Computed values

| Formula | Symmetry | Functional | Formation energy [eV/atom] |
|---|---|---|---|
| CuAlO2 | I-42d | r2SCAN | -2.08 |
| tetragonal TiFe₃ | P4/mmm | r2SCAN | -0.12 |